DFT results

compound  space group  case  functional  remark  result
Au2AlO2(01-18) surface  R-3m  -  r2SCAN  -  γ_surf 1.25 J/m^2
HZO  P2/c  -  r2SCAN  -  ⟨γ⟩_Wulff 1.45 J/m^2; largest {hkl} Wulff area fraction 23 %; equilibrium morphology flatness 1.1; elongation of the Wulff shape 1.05; equilibrium crystal shape (ECS) sphericity Ψ 0.95; 5 nm particle formation energy -3.597 eV/atom
BaHfN2  P4/nmm  (001) surface  HSE06, as a correction to r2SCAN+rVV10  -  ionisation potential at the HSE06 level 2.44 eV; E_vac − E_CBM (HSE06, most stable face) 0.19 eV
TlAsO3  R-3  -  HSE06  -  calculated VBM–CBM gap 3.39 eV
Ru4Si3  Pnma  -  r2SCAN  -  V/N 12.7 Å³ per atom
Sc5Ni2Sn  I4/mcm  -  r2SCAN  the magnetic order is undecided  maximum local moment m_max 0.09 Bohr magnetons; magnetization 0.02 T; absolute spin polarisation at the Fermi level 19 %
Ta4MoFe  P4/mmm  -  r2SCAN  -  bulk elastic modulus 219 GPa
BaAcAgTe3  Pnma  -  r2SCAN+rVV10  -  V/N 35.9 Å³ per atom
Hf2V3N5(103) surface  C2/m  -  r2SCAN  -  E_vac − EF 2.75 eV
W42Tc6Si11  Pmm2  -  r2SCAN  -  surface energy for the energetically favored orientation and termination 2.41 J/m^2; work function ϕ of the energetically favoured termination of the easiest-to-form crystal face 4.49 eV; top-view Si coverage of the most stable facet 71 %
AgTaS3  Pnma  -  r2SCAN  -  calculated VBM–CBM gap 0.83 eV
InVI3  Cmcm  -  r2SCAN+U  -  hole effective mass in the heaviest direction 5.94 m0; energy separation to the next band at the valence band maximum 0.00 eV; minimum energy spacing between the highest and second-highest valence bands near the band edge 0.00 eV; energy separation between the VBM and the opposite-spin valence band edge 0.00 eV
Pb2LuTaO6  Pnma  -  HSE06  -  calculated VBM–CBM gap 3.76 eV
NiAl5O9(13-1) surface  Cc  -  r2SCAN+U  may be polar  γ_surf 1.76 J/m^2
Cu3TaTeSe3  R3m  As on Se's site  the study of a defect (r2SCAN, against HSE06's band edges)  -  energy of formation of the defect with the Fermi energy at the gap centre, in the growth limit that favours it 0.52 eV
Sc6Os6Ga17  Fm-3m  -  r2SCAN  -  bulk elastic modulus 114 GPa